DFT results

Within DFT-r2SCAN, tetragonal VTi4N4 (space group I4/m) is found to have a width of hyperbolic range of 0.00 eV and a mean interband ε2 from 800 to 2500 nm of 43.
Within DFT-r2SCAN, tetragonal Sn3Pd12Sb (space group P4/mmm) is found to have a width of hyperbolic range of 0.00 eV and a mean interband ε2 from 800 to 2500 nm of 44.
tetragonal Ga2PdNiLa (space group P4/nmm) was studied in DFT-r2SCAN, where its width of hyperbolic range equals 0.00 eV and its mean interband ε2 from 800 to 2500 nm equals 41.
orthorhombic AlZn3Ca2 (space group Fmmm) was studied in DFT-r2SCAN, where its width of hyperbolic range equals 0.00 eV and its mean interband ε2 from 800 to 2500 nm equals 31.
tetragonal Pd4MgSr2Si3 (space group P-4m2) was studied in DFT-r2SCAN, where its width of hyperbolic range equals 0.00 eV and its mean interband ε2 from 800 to 2500 nm equals 34.
Within DFT-r2SCAN, trigonal Co2Fe7 (space group P-3m1) is found to have a width of hyperbolic range of 0.00 eV and a mean interband ε2 from 800 to 2500 nm of 27.
Within r²SCAN+rVV10, Sn4Sb3 (space group R-3m) is found to have a width of hyperbolic range of 0.00 eV and a mean interband ε2 from 800 to 2500 nm of 92.
Within DFT-r2SCAN, Zr10Bi3Sb3 (space group P-62m) is found to have a width of hyperbolic range of 0.00 eV and a mean interband ε2 from 800 to 2500 nm of 35.
Within DFT-r2SCAN, Y2Ag3In (space group Fmmm) is found to have a width of hyperbolic range of 0.00 eV and a mean interband ε2 from 800 to 2500 nm of 36.
tetragonal GaPd4Y2Si3 (space group P-4m2) was studied in DFT-r2SCAN, where its width of hyperbolic range equals 0.00 eV and its mean interband ε2 from 800 to 2500 nm equals 31.
Within DFT-r2SCAN, tetragonal In7AuSr2 (space group P-4m2) is found to have a width of hyperbolic range of 0.00 eV and a mean interband ε2 from 800 to 2500 nm of 30.
Within DFT-r2SCAN, monoclinic Hf6C3ON2 (space group C2/m) is found to have a width of hyperbolic range of 0.00 eV and a mean interband ε2 from 800 to 2500 nm of 28.
Within DFT-r2SCAN, orthorhombic Pt2PdY3 (space group Cmmm) is found to have a width of hyperbolic range of 0.00 eV and a mean interband ε2 from 800 to 2500 nm of 8.9.
Within DFT-r2SCAN, orthorhombic InNi2Sc (space group Pmma) is found to have a width of hyperbolic range of 0.00 eV and a mean interband ε2 from 800 to 2500 nm of 35.
Within DFT-r2SCAN, orthorhombic GaZn4Au (space group Imma) is found to have a width of hyperbolic range of 0.00 eV and a mean interband ε2 from 800 to 2500 nm of 60.
monoclinic Cu2Pd5La5 (space group C2/m) was studied in DFT-r2SCAN, where its width of hyperbolic range equals 0.00 eV and its mean interband ε2 from 800 to 2500 nm equals 36.